Simulation summary

Crystal & Symmetry & Functional & Remark & Formation energy [eV per atom] & observed \\
\hline
SrCaFeNbO₆ & F4̄3m, cubic & PBE & not the ground state & -2.47 & - \\
cubic perovskite lead metastannate & - & PBE & - & -1.32 & - \\
Sr$_3$Hf$_2$SnO$_9$ & P$\bar{3}$m1, No. 164 & PBEsol & - & -3.10 & - \\
ordered TiGe$_{0.5}$Si$_{1.5}$ & C2, No. 5 & PBE & doubtful: it includes the strain energy of another functional's geometry & -0.50 & - \\
ordered HTa$_{0.5}$Nb$_{0.5}$Se$_3$ & R3, No. 146 & PBE+D3(BJ) & - & -0.31 & - \\
cubic magnesium stannide & - & MACE-MPA-0 (machine-learned potential) & - & -0.19 & formation enthalpy -80.5 kJ/mol, or -0.278 eV/atom (CaF2 type (C1), 298 K) \\
strontium zinc oxide & Pnma, No. 62 & PBE & doubtful: it includes the strain energy of another functional's geometry & -2.06 & - \\
TiV$_2$NbSi$_8$ & Pmm2, No. 25 & PBE & - & -0.38 & - \\
HfSnO$_4$ & Pnc2, No. 30 & r2SCAN & - & -2.88 & - \\
HfSiC2 & P-4m2 & PBE & - & -0.05 & - \\
ordered PbSnSeTe$_{0.5}$S$_{0.5}$ & P4/mmm, No. 123 & PBEsol & - & -0.41 & - \\
HfZr3Se8 & P-43m & r2SCAN & doubtful: it includes the strain energy of another functional's geometry & -1.27 & - \\
Si6GeSn5 & P3m1 & PET-OMat-S+D3(BJ) (machine-learned potential) & - & 0.14 & - \\
Sr2TiIrO6 & P4/mmm & LDA & doubtful: it includes the strain energy of another functional's geometry & -2.77 & - \\
Hf$_3$NbO$_8$ & Pmm2, No. 25 & SevenNet-l3i5 (machine-learned potential) & - & -3.17 & - \\
Cs4SnPI3 & P-6m2 & PET-MAD-S 1.6 (machine-learned potential) & - & -1.20 & - \\
InAlAsCl & R3m & r2SCAN & doubtful: it includes the strain energy of another functional's geometry & -0.52 & - \\
GdPr2Ni6Zn9 & P6/mmm & PBE+U & - & -0.37 & - \\
LiLaW$_2$Se$_8$ & I$\bar{4}$, No. 82 & PBEsol & - & -0.52 & - \\
SnSi$_2$O$_6$ & C222, No. 21 & LDA & - & -2.51 & - \\
Ba3Ti2PbO9 & Cmmm & WC & - & -2.90 & - \\
LiAu$_2$N & P4/mmm, No. 123 & PBEsol & - & 0.24 & - \\
Ge$_3$C & P$\bar{4}$m2, No. 115 & PET-OMat-S (machine-learned potential) & - & 0.51 & - \\
CuCd$_2$ZnO$_4$ & P3m1, No. 156 & SevenNet-l3i5 (machine-learned potential) & - & -0.91 & - \\
L10 NiFe & P4/mmm & SevenNet-l3i5 (machine-learned potential) & - & -0.10 & - \\
Rb3TaNb2O9 & Cm & LDA & - & -3.00 & - \\
GeBi$_2$SeTe$_3$ & Imm2, No. 44 & LDA & doubtful: it includes the strain energy of another functional's geometry & -0.07 & - \\
Ru$_2$B$_3$ & P6$_3$/mmc, No. 194 & MACE-MPA-0 (machine-learned potential) & - & -0.30 & - \\
ordered In$_{0.5}$Ga$_{0.5}$Se$_{0.5}$Te$_{0.5}$ & P$\bar{6}$m2, No. 187 & optB86b-vdW & doubtful: it includes the strain energy of another functional's geometry & -0.35 & - \\
HfZrNbN$_3$ & P3m1, No. 156 & PBEsol & - & -1.73 & - \\
GeScSbSe4 & R3m & PBE+D3(BJ) & - & -0.47 & - \\
Mn$_2$AuSi & P4/mmm, No. 123 & PBEsol & - & -0.10 & - \\